Formula  Space group  System  Method  Remark  VBM depth below vacuum [eV]
AgZnPO4  I-4  (100) surface, 5.1 Å film  SCAN+rVV10  -  7.0
Au2BaSiSe4(0 0 1) slab  I222  t_film = 8.2 Å  HSE06 hybrid DFT  -  5.9
Al2InP2As  -  (100) film, approximately 8 Å thick, indexed in the unit cell of the ordered structure  r2SCAN meta-GGA  -  5.7
Al2PAs  I-42d  (110) surface, 7.9 Å film  HISS  -  6.4
In7GaSe5S3  Pm  sheet, 1 layer  HSE06+D3(BJ)  doubtful  6.5
SnPb3Se2Te2(0 1 0) slab  Cm  t_film = 6.6 Å  DFT (PBEsol)  -  4.4
GaHgSbTe(11-20) slab  R3m  t_film = 8.9 Å  DFT (PBEsol)  -  4.8
CaRbCsCl4  -  (100) film, approximately 8 Å thick  HSEsol  -  6.9
Nb3TeCl7  -  neutral point defect V_Cl (site 2 of 3) in a sheet, 33-atom host supercell  r2SCAN meta-GGA  doubtful  4.8
HfBa2OS3(0 1 0) slab  Immm  t_film = 12.4 Å  HSE06 hybrid DFT  -  4.7
Sn2GeSe3(11-20) slab  P3m1  t_film = 6.2 Å  r2SCAN meta-GGA  -  4.9
PdAg2F4(0 1 0) slab  P21/c  t_film = 13.1 Å  DFT (PBEsol)  -  5.9